| formula | system | functional | remark | solute binding energy relative to a substitutional site in bulk MoSi₂, negative if bound [eV] |
|---|---|---|---|---|
| Ta substituting for Si at the (112)[1-10] symmetric tilt grain boundary in C11b MoSi2 | substituting for Si 2.8 Å from the boundary plane, one solute atom per 0.82 nm² | r²SCAN | not checked against measurements | -0.85 |
| Cu substituting for Mo at the coincidence interface of tetragonal MoSi2(110) with Ti-terminated TiN(111) | substituting on the most compressed Mo site, one solute atom per 0.71 nm², matched at 4:9 surface cells, rotated by 0.1°, TiN strained by 0.9% and 0.6% | r²SCAN | not checked against measurements; an idealized interface, with no sites tried inside the TiN | -0.07 |